Computed values

formula & case & functional & remark & result \\
\hline
a-SiC:H with 42 at.% H (modeled as Si$_{40}$C$_{44}$H$_{60}$) & reaction Si-CH3 + HBr → Si-Br + CH4 of one molecule with one Si-CH3 bond, at one 1.88 Å bond picked for a low transition state, with the attacked Si bonded to 4 C, and the leaving C to 3 H and 1 Si at angles of 106°, 108° and 120° to the bond, with the molecule beside it, before it reacts & r2SCAN+rVV10 & the glass is a bond-switching model & interatomic distance from the attacked Si center to the leaving-group C 1.89 Å; distance between the attacked Si and the Br of the molecule 3.65 Å; Br–H distance (Br from the molecule, H the transferred atom) 1.45 Å; distance of the transferred hydrogen atom from the leaving carbon atom 2.79 Å \\
organosilicate glass (SiCOH) in porous form (methyl:Si = 2:3, cell formula Si$_{27}$C$_{18}$O$_{45}$H$_{54}$) & reaction Si-CH3 + HBr → Si-Br + CH4 of one molecule with one Si-CH3 bond, before reaction, with the molecule sitting by one 1.84 Å bond taken as typical, where the attacked silicon bonds to 3 O and 1 C and the departing carbon to 3 H and 1 Si, making angles of 110°, 111° and 112° with the bond & r2SCAN+rVV10 & the glass is a bond-switching model & interatomic distance from the attacked Si center to the leaving-group C 1.84 Å; distance between the attacked Si and the Br of the molecule 5.27 Å; Br–H distance (Br from the molecule, H the transferred atom) 1.45 Å; distance of the transferred hydrogen atom from the leaving carbon atom 3.99 Å \\
amorphous SiBCN (hydrogen content 8 at.%, cell composition Si$_{28}$B$_{24}$N$_{54}$C$_{8}$H$_{10}$) & reaction Si-C + CH3OH → Si-OCH3 + H-C of one molecule with one Si-C bond, at one 1.77 Å bond picked for a low product, with the attacked Si bonded to 2 N and 1 C, and the leaving C to 1 B and 2 Si at angles of 110° and 117° to the bond, in the product & r2SCAN+rVV10 & the glass is a bond-switching model; other bonds change too; the molecule splits at another bond first; the attacked bond doesn't fully break & interatomic distance from the attacked Si center to the leaving-group C 1.88 Å; distance between the attacked Si and the O of the molecule 1.64 Å; O–H distance (O from the molecule, H the transferred atom) 2.72 Å; distance of the transferred hydrogen atom from the leaving carbon atom 1.11 Å \\